At the ωB97M-V/SMD//B3LYP-D4 with no outer waters level, the complexation reaction [Bi(NH3)2(H2O)6]³⁺ + NH3 = [Bi(NH3)3(H2O)3]³⁺ + 3 H2O in water (remark: this method missed its lab check; the method's mean absolute error on like measurements is 8.1 log units) shows a log10 of the binding constant at 25 °C of 5.3 and a standard Gibbs energy of reaction at 25 °C of -30.4 kJ/mol.
At the r2SCAN-D4/SMD//B3LYP-D4 with 12 explicit outer waters level, the complex formation equilibrium C2H3N3 + [Hg(H2O)6]²⁺ ⇌ [Hg(C2H3N3)(H2O)5]²⁺ + H2O in aqueous medium (ligand, in any protonation state: 1,2,4-triazole) (remark: the same calculation in ωB97M-V/SMD missed its lab check; the method's mean absolute error on like measurements is 1.9 log units) shows a log10 of the binding constant at 25 °C of 4.6.
According to r2SCAN-D4/SMD//B3LYP-D4 with no outer waters, the complex formation equilibrium C2H3N3 + [Cu(H2O)6]²⁺ ⇌ [Cu(C2H3N3)(H2O)5]²⁺ + H2O in aqueous medium (ligand, in any protonation state: 1,2,4-triazole) (remark: the same calculation in ωB97M-V/SMD missed its lab check; the method's mean absolute error on like measurements is 8.8 log units) has a log10 of the binding constant at 25 °C of 4.2.
According to PBE0-D3(BJ)/SMD//B3LYP-D4 with 12 explicit outer waters, [Hg(NH3)4]²⁺(aq) + NH3(aq) ⇌ [Hg(NH3)5]²⁺(aq) (remark: the same calculation in ωB97M-V/SMD missed its lab check; the method's mean absolute error on like measurements is 2.2 log units) has a log10 of the binding constant at 25 °C of -0.6.
At the PBE0-D3(BJ)/SMD//B3LYP-D4 with no outer waters level, the aqueous equilibrium [Hg(H2O)6]²⁺ + C2H7NO ⇌ [Hg(C2H7NO)(H2O)3]²⁺ + 3 H2O (ligand, in any protonation state: ethanolamine) (remark: the same calculation in ωB97M-V/SMD missed its lab check; the method's mean absolute error on like measurements is 8.8 log units) shows a log10 of the binding constant at 25 °C of 12.1.
At the ωB97M-V/C-PCM//B3LYP-D4 with no outer waters level, the aqueous equilibrium [Ru(NH3)(H2O)5]³⁺ + NH3 ⇌ [Ru(NH3)2(H2O)4]³⁺ + H2O (remark: the same calculation in ωB97M-V/SMD missed its lab check) shows a log10 of the binding constant at 25 °C of 13.1.
According to PBE0-D3(BJ)/SMD//B3LYP-D4 with 12 explicit outer waters, the aqueous equilibrium [Hg(H2O)6]²⁺ + C6H4N3⁻ ⇌ [Hg(C6H5N3)(OH)(H2O)]⁺ + 4 H2O (ligand, in any protonation state: benzotriazole) (remark: the same calculation in ωB97M-V/SMD missed its lab check; the method's mean absolute error on like measurements is 2.2 log units) has a log10 of the binding constant at 25 °C of 10.7.
At the r2SCAN-D4/SMD//B3LYP-D4 with 12 explicit outer waters level, the substitution of H3SiO4⁻ for H2O in aqueous [Bi(H2O)8]³⁺ to form [Bi(H3SiO4)(H2O)7]²⁺ (ligand, in any protonation state: silicate) (remark: the same calculation in ωB97M-V/SMD missed its lab check; the method's mean absolute error on like measurements is 1.9 log units) shows a log10 of the binding constant at 25 °C of 4.4.
At the LC-ωPBE-D3(BJ)/SMD//B3LYP-D4 with no outer waters level, the aqueous equilibrium [CdCl(H2O)5]⁺ + Cl⁻ ⇌ [CdCl2(H2O)4] + H2O (remark: the same calculation in ωB97M-V/SMD missed its lab check; the method's mean absolute error on like measurements is 8.8 log units) shows a log10 of the binding constant at 25 °C of 8.4.
At the ωB97M-V/SMD//B3LYP-D4 with no outer waters level, the substitution of CHO2⁻ for H2O in aqueous [Ga(H2O)6]³⁺ to form [Ga(CHO2)(H2O)5]²⁺ (ligand, in any protonation state: formate) (remark: this method missed its lab check; the method's mean absolute error on like measurements is 8.1 log units) shows a log10 of the binding constant at 25 °C of 12.6 and a standard Gibbs energy of reaction at 25 °C of -71.7 kJ/mol.
At the PBE0-D3(BJ)/SMD//B3LYP-D4 with 12 explicit outer waters level, the aqueous equilibrium [SnCl5(H2O)]⁻ + Cl⁻ ⇌ [SnCl6]²⁻ + H2O (remark: the same calculation in ωB97M-V/SMD missed its lab check; the method's mean absolute error on like measurements is 2.2 log units) shows a log10 of the binding constant at 25 °C of -2.9.
At the r2SCAN-D4/SMD//B3LYP-D4 with 12 explicit outer waters level, the substitution of C3H3N2⁻ for H2O in aqueous [Cr(H2O)6]³⁺ to form [Cr(C3H4N2)(OH)(H2O)4]²⁺ (ligand, in any protonation state: imidazole) (remark: the same calculation in ωB97M-V/SMD missed its lab check; the method's mean absolute error on like measurements is 1.9 log units) shows a log10 of the binding constant at 25 °C of 16.0.
According to PBE0-D3(BJ)/SMD//B3LYP-D4 with no outer waters, the substitution of CH2N5⁻ for H2O in aqueous [Au(H2O)4]³⁺ to form [Au(CH3N5)(OH)(H2O)2]²⁺ (ligand, in any protonation state: 5-aminotetrazolate) (remark: the same calculation in ωB97M-V/SMD missed its lab check; the method's mean absolute error on like measurements is 8.8 log units) has a log10 of the binding constant at 25 °C of 41.3.
According to ωB97M-V/SMD//B3LYP-D4 with no outer waters, the aqueous equilibrium [Cd(NH2OH)(H2O)5]²⁺ + NH2OH ⇌ [Cd(NH2OH)2(H2O)5]²⁺ (ligand, in any protonation state: hydroxylamine) (remark: this method missed its lab check; the method's mean absolute error on like measurements is 8.1 log units) has a log10 of the binding constant at 25 °C of -0.8 and a standard Gibbs energy of reaction at 25 °C of 4.3 kJ/mol.
According to r2SCAN-D4/SMD//B3LYP-D4 with 12 explicit outer waters, the aqueous equilibrium [Ag(H2O)4]⁺ + C2H7NO ⇌ [Ag(C2H7NO)(H2O)]⁺ + 3 H2O (ligand, in any protonation state: ethanolamine) (remark: the same calculation in ωB97M-V/SMD missed its lab check; the method's mean absolute error on like measurements is 1.9 log units) has a log10 of the binding constant at 25 °C of 3.9.
According to PBE0-D3(BJ)/SMD//B3LYP-D4 with no outer waters, the aqueous equilibrium [Cu(H2O)4]⁺ + C6H6NO6³⁻ ⇌ [Cu(C6H6NO6)(H2O)]²⁻ + 3 H2O (ligand, in any protonation state: nitrilotriacetate) (remark: the same calculation in ωB97M-V/SMD missed its lab check; the method's mean absolute error on like measurements is 8.8 log units) has a log10 of the binding constant at 25 °C of 17.8.
According to ωB97M-V/SMD//B3LYP-D4 with 12 explicit outer waters, the addition of one H3SiO4⁻ ligand to [Zn(H3SiO4)(H2O)5]⁺ in water to form neutral [Zn(H3SiO4)2(H2O)3] with loss of 2 H2O (ligand, in any protonation state: silicate) (remark: this method missed its lab check; the method's mean absolute error on like measurements is 1.8 log units) has a log10 of the binding constant at 25 °C of 2.8 and a standard Gibbs energy of reaction at 25 °C of -16.2 kJ/mol.
According to r2SCAN-D4/SMD//B3LYP-D4 with 12 explicit outer waters, the aqueous-phase ligand exchange [Ni(H2O)6]²⁺ + CH2N5⁻ → [Ni(CH2N5)(H2O)5]⁺ + H2O (ligand, in any protonation state: 5-aminotetrazolate) (remark: the same calculation in ωB97M-V/SMD missed its lab check; the method's mean absolute error on like measurements is 1.9 log units) has a log10 of the binding constant at 25 °C of 5.2.
At the PBE0-D3(BJ)/SMD//B3LYP-D4 with no outer waters level, the reaction [Ni(H2O)6]²⁺ + C4H4O4²⁻ ⇌ [Ni(C4H4O4)(H2O)5] + H2O in aqueous solution (ligand, in any protonation state: succinate) (remark: the same calculation in ωB97M-V/SMD missed its lab check; the method's mean absolute error on like measurements is 8.8 log units) shows a log10 of the binding constant at 25 °C of 14.2.
According to ωB97M-V/C-PCM//B3LYP-D4 with no outer waters, the aqueous equilibrium [Fe(C6H4O2)(H2O)4]⁺ + C6H4O2²⁻ ⇌ [Fe(C6H4O2)2(H2O)2]⁻ + 2 H2O (ligand, in any protonation state: catecholate) (remark: the same calculation in ωB97M-V/SMD missed its lab check; a ligand is largely a radical, so the oxidation state is only formal) has a log10 of the binding constant at 25 °C of 35.0.
According to PBE0-D3(BJ)/SMD//B3LYP-D4 with no outer waters, aqueous complex formation ([Ce(C2H4NO2)(H2O)7]^2+ + C2H4NO2^- = [Ce(C2H4NO2)2(H2O)5]^+ + 2 H2O) (ligand, in any protonation state: glycinate) (remark: the same calculation in ωB97M-V/SMD missed its lab check; the method's mean absolute error on like measurements is 8.8 log units) has a log10 of the binding constant at 25 °C of 9.4.
According to r2SCAN-D4/SMD//B3LYP-D4 with 12 explicit outer waters, the aqueous-phase ligand substitution [TaF5(H2O)2] + F⁻ → [TaF6]⁻ + 2 H2O (remark: the same calculation in ωB97M-V/SMD missed its lab check; the method's mean absolute error on like measurements is 1.9 log units) has a log10 of the binding constant at 25 °C of 3.7.
According to r2SCAN-D4/SMD//B3LYP-D4 with no outer waters, the formation of the neutral complex [Sn(SO4)(H2O)3] from [Sn(H2O)5]²⁺ and SO4²⁻ with release of 2 H2O in aqueous solution (ligand, in any protonation state: sulfate) (remark: the same calculation in ωB97M-V/SMD missed its lab check; the method's mean absolute error on like measurements is 8.8 log units) has a log10 of the binding constant at 25 °C of 15.6.
At the r2SCAN-D4/SMD//B3LYP-D4 with no outer waters level, the reaction [Ga(C3H2O4)(H2O)4]⁺ + C3H2O4²⁻ ⇌ [Ga(C3H2O4)2(H2O)2]⁻ + 2 H2O in aqueous solution (ligand, in any protonation state: malonate) (remark: the same calculation in ωB97M-V/SMD missed its lab check; the method's mean absolute error on like measurements is 8.8 log units) shows a log10 of the binding constant at 25 °C of 20.4.